Computed values

amorphous Ga-Zn oxide (Ga:Zn = 1:2), O atom (bonded to 2 Ga and 2 Zn; 3.10 Å from the defect) at an O vacancy (charge 0; the missing O was bonded to 2 Ga and 1 Zn; nearest metals Ga at 1.5 Å, Ga at 1.6 Å, Zn at 2.0 Å, Zn at 2.7 Å and Zn at 3.6 Å) / DFT (r2SCAN) (remark: not checked against measurements; a learned potential made the glass; with the core hole its sign may differ) / initial-state O 1s binding-energy shift (relative to its element's mean in the defect-free film) 0.02 eV / initial-state O 1s binding-energy shift (relative to the same atom without the defect) -0.18 eV
aqueous-phase Si–N bond breaking by H3PO4 in silicon nitride modeled by the Si(NH2)F2-NHSiH3 cluster, 3 additional explicit water molecules, 1 M etchant, associative mechanism / ωB97M-V/SMD//B3LYP-D4 (remark: this method missed its lab check; the vibrations don't confirm a saddle) / Gibbs energy of the first transition state relative to the separated reactants (Si-O forms, 25 °C) 35.8 kJ/mol
diamond cubic Si in Fd-3m, Ta on Si's site, charge -1, spin 1, about Td symmetry, nucleus: Si with 4 Si at 2.36 Å, 6.67 Å from the atom with the most spin, mean of 12 alike / DD-PBE0 on HSE06 geometries / net spin on the atom (in its Voronoi cell) 0.001 electrons
α-quartz SiO2 in P3221, C_Si–Cu_i, charge +2, spin 1/2, about C1 symmetry, nucleus: O with 2 Si at 1.67 to 1.68 Å and 1 Cu at 1.94 Å, 1.94 Å from the atom with the most spin / hybrid DFT (HSE06) / net p spin on the atom (in its PAW sphere) 0.016 electrons